Computed values

r2SCAN predicts that orthorhombic Cu2ZnTiS4 in #16 has a magnetic moment per atom of 0.00 μB per atom. DD-r2SCANH gives pseudobrookite magnesium dititanate a calculated bandgap of 5.20 eV. In experiments on it, the band gap is 3.6 eV (298 K). r2SCAN with independent particles and G0W0's gap, where absorption reaches 1 per μm predicts that Ba$_{5}$Ta$_{4}$O$_{15}$ in P$\bar{3}$m1 (gap: G0W0, wavelength: 589, thickness: 500) (remark: 0.42 eV above the gap) has a threshold energy hν for an absorption coefficient of 1 per micron of 5.51 eV. r2SCAN gives Ta$_{2}$NbNi$_{9}$ in I4/mmm a formation energy from the elements of -0.32 eV per atom. r2SCAN+U+rVV10 gives MgMnF4 in Pnc2 a magnetic moment per atom of 0.00 μB per atom. r2SCAN+U fit to orders, Monte Carlo predicts that RbMoTeF5 in P-1 (transition: Néel) has a Néel temperature from energy mapping of 23 K. r2SCAN gives HfNb4BC4 in R-3m a formation energy from the elements of -0.73 eV per atom. r2SCAN gives AgZnPS4 in Pna21 a formation energy from the elements of -0.47 eV per atom. PBE gives beta-beryllium nitride a ρ$_{calc}$ of 2.66 g/cm3 and a cohesive energy E$_{c}$ of 5.38 eV per atom. When it is measured, the density is 2.71 g/cm³ (β, hexagonal, theoretical density). HSE06 under pressure (with r2SCAN+rVV10's cells and pressures) predicts that Y$_{6}$NiI$_{10}$ in P$\bar{1}$ has a HSE06 volume deformation potential of the minimum direct band gap of 2.35 eV. r2SCAN predicts that K2BaSiO4 in Pmn21 has a magnetic moment per atom of 0.00 μB per atom. r2SCAN gives Li$_{4}$Sc$_{2}$P$_{3}$Cl in P$\bar{3}$m1 a G-modulus of 33 GPa and a Young's modulus (Y) of 80 GPa.